| Formula | Symmetry | experimental value | Functional | Result |
|---|---|---|---|---|
| SiC | Pbca | SiC (4H, P63mc): band gap 3.26 eV (indirect) | HSE06 | calculated band gap 3.5 eV |
| tetragonal ZnSiSb2 | I-42d | - | r2SCAN+rVV10 | volume 27 Å³ per atom |
| monoclinic ordered In0.2Al0.8N | P21 | - | r2SCAN+rVV10, Reuss's bound at 300 K | Reuss bulk modulus at 300 K by r2SCAN with dispersion forces 191.8 GPa |
| TlGa3Al4I16 | P1 | - | r2SCAN | formation energy -0.7 eV per atom |
| rhombohedral Sc3Rh4Al | R-3m | - | r2SCAN | shear modulus 74 GPa; Young's modulus 193 GPa |
| monoclinic Li2Zn4W4SiO16F6 | C2/m | - | r2SCANh | electronic permittivity 3.63; lowest optical vibration at Γ 31 cm⁻¹; highest vibration at Γ, with the longitudinal shift 941 cm⁻¹ |
| Na4C4As | P-3m1 | - | r2SCAN | magnetic moment 0.0 μB per atom |
| α-aluminium sulphide | - | - | r2SCAN | electronic permittivity by r2SCAN 4.48 |
| trigonal Zn16Zr15TiN32 | P3m1 | - | r2SCAN | hydrostatic piezoelectric coefficient 0.7 pC/N; least principal strain coefficient in a field along the polar axis -0.5 pC/N; largest piezoelectric shear coefficient 29.9 pC/N; largest coupling of a shear thickness vibration 11.9 % |
| tetragonal CaZr2NbIn2 | P4/mmm | - | PBEsol | shear modulus 32 GPa; Young's modulus 84 GPa |
| rhombohedral PdBe4B | R3m | - | r2SCAN | calculated band gap 0.0 eV |
| rhombohedral Mg3CdZn4Si6As12S2 | R3 | - | r2SCANh | formation energy -0.5 eV per atom |